{"compound": "Ga2AlP3", "space_group": "P3m1", "system": "neutral P vacancy (next to 3 Al and 1 Ga), 24-atom cell", "method": "GGA-PBEsol", "remark": "doubtful: the moment doesn't fit the electron count, so bands are partly filled on this k-mesh", "net spin moment of the cell [μB]": 0.776, "largest spin moment on one atom [μB]": 0.043}
{"compound": "YB6", "space_group": "Pm-3m", "system": "neutral Y vacancy, 28-atom cell, Y-rich", "method": "LAK", "remark": "doubtful: it includes the strain energy of another functional's geometry", "formation energy [eV]": 2.29}
{"compound": "SnGeBi2Sb2S8", "space_group": "R3m", "method": "GGA-PBE", "remark": "doubtful: it includes the strain energy of another functional's geometry", "energy of mixing from SnBiSbS4 and GeBiSbS4 in the R3m structure [meV/atom]": 1.579}
{"compound": "Cd2As2O7", "system": "(110)-oriented film, thickness ~11 Å, Se replacing the outermost O atoms", "method": "PBE0@PBE", "theoretical band gap [eV]": 3.56}